{"formula": "K2IrTe3O12", "sg": "#12", "xc": "r²SCAN", "remark": "has imaginary modes", "largest imaginary phonon frequency [cm-1]": -36, "highest lattice vibrational frequency [cm-1]": 816}
{"formula": "BiCoF5", "sg": "#15", "xc": "r2SCAN+U", "remark": "has imaginary modes", "largest imaginary phonon frequency [cm-1]": -17, "highest lattice vibrational frequency [cm-1]": 573, "highest zone-centre LO frequency [cm-1]": 562}